monoclinic HfO2 (P21/c), Al on Hf's site next to interstitial Li, charge 0, atom: Li with 5 O at 1.89 to 2.07 Å, 1 Al at 2.37 Å and 1 Hf at 2.72 Å, part of the defect by r²SCAN ΔSCF (remark: such values missed their lab check, which had only other elements) → core-level Li 1s binding-energy shift (relative to Li on Hf's site at charge -3) 0.52 eV, initial-state part of the Li 1s shift (relative to Li on Hf's site at charge -3) 1.13 eV, final-state (screening) part of the Li 1s shift (relative to Li on Hf's site at charge -3) -0.61 eV
the reaction Ti(CH3)Cl3* → Ti(CH2)Cl3* + H* on Si-terminated C54-TiSi2(111) precovered with 17.6 H per nm², 1.36 nm² cell by harmonic transition-state theory on optB88-vdW//rev-vdW-DF2 (remark: the same calculation in rev-vdW-DF2 missed its lab check on clean surfaces' barriers; the surface itself rearranges; the layer rearranges into a higher form than its reference, and a lower one may exist; it may split as it lands; the layer has a lower arrangement that the search missed; the search may have missed a lower arrangement of the layer; may include a further rebuilding of the surface; may be too fast, as any rise to the separated fragments isn't counted) → log10 of the forward rate constant in s⁻¹ (200 °C) -2.2, log10 of the forward rate constant in s⁻¹ (300 °C) 0.5, log10 of the forward rate constant in s⁻¹ (400 °C) 2.3
wurtzite gallium(III) nitride (P6₃mc, no. 186), Hg-on-Ga substitution, charge 0, spin 1/2, about Cs symmetry, nucleus: Ga with 4 N at 1.94 to 1.95 Å, 1.95 Å from the atom with the most spin by PBEsol on HSE06 geometries (remark: the isotropic part lacks core polarization) → isotropic ⁶⁹Ga hyperfine coupling a -47.8 MHz, axial ⁶⁹Ga hyperfine coupling b (A∥ = a + 2b) 1.95 MHz
the reaction CH2CCHC* → CHCCHC* + H* on Ir(100) by r²SCAN+rVV10//rev-vdW-DF2 (remark: the same calculation in rev-vdW-DF2 missed its lab check) → activation barrier from the adsorbed reactant 0.05 eV
Si vacancy with added 3 H near the interface of pseudomorphic Si0.75Ge0.25 on Si(001), in the silicon, 3.4 Å away from interface 1 by DFT-HSE06 (remark: one site in one model; this method missed its lab check) → transition level above valence band of Si0.75Ge0.25 (0/-1) 0.66 eV
amorphous In-Ga oxide (In:Ga = 1:5), O atom (bonded to 2 Ga; 3.95 Å from the defect) at interstitial H (charge -1; as a hydroxyl; nearest metals Ga at 2.4 Å, Ga at 2.5 Å, Ga at 2.5 Å, Ga at 2.7 Å and Ga at 2.8 Å) by DFT-r2SCAN (remark: not checked against measurements; a learned potential made the glass; metals trap two of the electrons, and in HSE06 such forms are almost never as stable as charge +1; without the cell's charged background, about 0.2 eV higher per unit of positive charge; with the core hole its sign may differ) → initial-state O 1s binding-energy shift (relative to its element's mean in the defect-free film) -0.69 eV, initial-state O 1s binding-energy shift (relative to the same atom without the defect) 0.11 eV
monoclinic zirconium oxide, Pt-on-Zr substitution, total magnetization (μB): 0 for q = 0, 1 for q = -1 by HISS + one-dimensional multiphonon theory with HSE06 coupling (remark: one charge is never the lowest (negative U); from an extrapolated curve; depends on where the coupling is taken; such values missed their lab check badly, and real capture can be far faster) → direct multiphonon capture cross-section at 300 K (electron capture at charge 0) 1.1e-15 cm²
amorphous ternary oxide containing indium and zinc in a mole ratio of 1 to 5, O atom (bonded to 4 Zn at 1.89 to 2.02 Å), quenched, defect-free, sample ID 3 by LAK on r²SCAN geometries (remark: such values missed their lab check; a learned potential made the glass) → quadrupole coupling C_Q of ¹⁷O 1.35 MHz